First-principles data

At the r2SCAN level, the point defect Re_{Ga} in GaN (net magnetization 0 μB (q = +4), 1 μB (q = +3)) (remark: an unsure charge correction; one charge would lose its carrier to a band; such values missed their lab check) shows a Franck–Condon energy E_FC in final charge state +4, from the ground-state geometry of initial charge state +3 of 0.51 eV, a Huang–Rhys S of the final charge state +4 after a vertical transition at the geometry of charge state +3 of 10, a ħΩ (charge +4, +4/+3 configuration coordinate) of 43 meV, a Franck–Condon energy E_FC in final charge state +3, from the ground-state geometry of initial charge state +4 of 0.55 eV, a Huang–Rhys S of the final charge state +3 after a vertical transition at the geometry of charge state +4 of 11 and a ħΩ (charge +3, +4/+3 configuration coordinate) of 44 meV.

According to LDA, CaTiO3 (perovskite, 8 f.u.) with 1 Al-for-Ti and 1 Nb-for-Ti substitutions (lowest arrangement found, stress-free, space group P-1, pseudocubic axes a ≤ b ≤ c, single domain at 0 K and fixed strain) (remark: the same calculation in r2SCAN+rVV10 missed its lab check; functionals disagree over twofold along one direction; r2SCAN+rVV10 overestimates undoped CaTiO3's permittivity) has a lowest principal static dielectric constant of 94.6, an intermediate principal value of the static permittivity tensor of 119 and a largest principal component of the total (electronic + ionic) static dielectric tensor of 144.

At the rev-vdW-DF2 on r2SCAN+rVV10 geometries level, the reaction Si-O + HCl → Si-Cl + H-O of one molecule with one Si-O bond in Si2N2O glass (representative scissile bond of 1.6 Å, attacked Si center bearing 3 O and 1 N, departing O 2-fold coordinated by Si with a bond angle of 145°) (remark: barely checked against measurements; a learned potential made the glass; other bonds change too; probably about 0.2 eV too low, to judge by coupled cluster on molecules; the attacked bond doesn't fully break) shows a transition-state energy relative to the gas-phase molecule and pristine glass of 3.13 eV and a ΔE‡ relative to the molecule's lowest minimum beside the bond of 1.16 eV.

At the RPBE//rev-vdW-DF2 level, the net deposition reaction W(CH3)6 (g) + 8⁄3 Si3H8 (g) -> WSi2 (s) + 6 SiH3CH3 (g) + 5⁄3 H2 (g) (remark: this method missed its lab check, putting depositions too far uphill) shows an electronic energy of reaction of -7.33 eV, a reaction free energy at 200 °C with each gas at 1 bar of -9.47 eV, a reaction free energy at 300 °C with each gas at 1 bar of -9.89 eV and a reaction free energy at 400 °C with each gas at 1 bar of -10.30 eV.

At the r2SCAN level, GaAs (F-43m) with Zn on 6.25% of the Ga sites (1.4×10²¹ cm⁻³) (periodic array of neutral dopants, at the undoped r2SCAN lattice) (remark: not checked against measurements) shows a computed change in E_g due only to the lattice strain from the dopants of 0.018 eV.

At the RPBE + a wind-force scattering model level, the jump of one solute Sb atom into a neighboring Ag vacancy in Ag in Fm-3m (2.9 Å jump with fractional vector 0, 0.5, 0.5) (remark: the same calculation in r2SCAN missed its lab check) shows an electron-wind coefficient K = Z*_wind ρ for current along the jump (negative for a push along the electron flow) of -619 micro-ohm cm.

At the ωB97M(2) with measured sublimation enthalpies level, the reaction Ru(acac)3(g) + 3/2 CH3CH2OH(g) → Ru(s) + 3/2 CH3CHO(g) + 6 C2H4(g) + 3 CO2(g) (acac: acetylacetonate) (remark: the same calculation in ωB97M-V missed its lab check) shows an enthalpy change of the reaction at 298 K of 3.45 eV.

According to transition-state theory on optB88-vdW//r2SCAN+rVV10, the reaction [C5H4N]* + Mo(NtBu)2(NMe2)2 → NMe2* + [C5H4N]Mo(NtBu)2(NMe2)* (Mo(NtBu)2(NMe2)2 = bis(tert-butylimido)bis(dimethylamido)molybdenum) at a full inhibitor layer of pyridine (bound by pyridine → C5H4N* + ½ H2; 4.6 per nm²), less one molecule per cell, on bare Mo(110) (1.54 nm² cell, gas at 10 Pa) (remark: not checked against measurements; from a constrained structure, not a true saddle; its electronic state is in doubt; with estimated vibrations) has a log10 of the rate constant from the adsorbed state in s⁻¹ at 250 °C of -10.6.

At the HSE06 ΔSCF on r2SCAN+rVV10 geometries level, a C atom (bonded to 3 H and C; one of 2 alike) of intact adsorbed acetone on bare Si(100) p(2×2) surface with tilted dimers (θ = 0.85 nm⁻²) (remark: not checked against measurements) shows a core-level C 1s binding-energy shift (relative to C bonded to 3 H and C in gaseous acetone) of -1.72 eV.

According to LC-ωPBE-D3(BJ)/SMD//B3LYP-D4 with no outer waters, the aqueous equilibrium [Ni(H2O)6]²⁺ + C4H5NO4²⁻ ⇌ [Ni(C4H5NO4)(H2O)3] + 3 H2O (ligand, in any protonation state: L-aspartate) (remark: the same calculation in ωB97M-V/SMD missed its lab check; the method's mean absolute error on like measurements is 8.8 log units) has a log K for binding at 25 °C of 24.8.

According to B2GP-PLYP-D3(BJ)//ωB97X-D3(BJ), the SiHClBr + H⁻ channel of DEA to gaseous SiH2ClBr (remark: not checked against measurements) has a thermochemical threshold at 0 K of 3.24 eV.

According to r2SCAN, an O vacancy holding one H (charge 0; as H on metal; the missing O was bonded to 4 In; nearest metals In at 2.1 Å, In at 2.1 Å, In at 2.6 Å, In at 2.6 Å and In at 2.9 Å) in a-InGaZnO (In:Ga:Zn = 3:1:1) (remark: not checked against measurements; a learned potential made the glass; it may ionize in a larger cell; this form is never the stable one in HSE06) has a standard deviation of the complete electron paramagnetic resonance line shape from hyperfine coupling to indium, gallium and hydrogen nuclei of 437.5 mT, a standard deviation of the full EPR spectrum due to In, Ga and H hyperfine splittings excluding the largest-contributing nucleus of 59.9 mT and an unpaired-spin participation ratio relative to the cell size (about 170 atoms) of 0.042.

At the HSE06 ΔSCF on r2SCAN geometries level, a Ga atom (neighbours O at 1.83, 1.86 and 1.95 Å; H at 1.57 Å; nearest metal In at 3.02 Å; 1.57 Å from the defect) at interstitial H (charge -1; as H on metal; nearest metals Ga at 1.6 Å, Zn at 2.4 Å, In at 2.7 Å, In at 3.3 Å and In at 3.3 Å) in a-InGaZnO (In:Ga:Zn = 2:1:1) (remark: not checked against measurements; a learned potential made the glass; usually not the lowest form at this charge; without the cell's charged background, about 0.2 eV higher per unit of positive charge) shows a XPS chemical shift ΔE_b of the Ga 2p level relative to its mean in the defect-free film of -0.12 eV.

According to r2SCAN + Landauer transport, the Σ39 (752)[-111] symmetric tilt grain boundary in CsCl-type RuAl (remark: this method missed its lab check on pure metals' clean boundaries) has a Sharvin-corrected specific resistance of 0.989 fΩ m², a mean reflection coefficient for electrons of 57.5 % and a Landauer G/A of 0.5810 ×10¹⁵ S/m².

At the harmonic transition-state theory on rev-vdW-DF2 level, the reaction of adsorbed NH3 with adsorbed Cl to give adsorbed NH2 and HCl on silicon-terminated PtSi(011) (lattice constants b < a < c) (remark: this method missed its lab check on barriers) shows a log10 k_fwd (s⁻¹ per site, unit coverages) at 200 °C of 1.4, a log10 k_fwd (s⁻¹ per site, unit coverages) at 300 °C of 3.7, a log10 k_fwd (s⁻¹ per site, unit coverages) at 400 °C of 5.3 and a log10(k_rev/s⁻¹) at 300 °C, per site at unit coverages of 12.3.

At the ωB97M-V//ωB97X-D3(BJ) level, the gas-phase dissociation CuCp(thf)⁺ → Cu(thf) + Cp⁺ (thf: tetrahydrofuran) (remark: not checked against measurements; the double hybrid and the other functionals disagree) shows a dissociation energy at 0 K of 4.98 eV.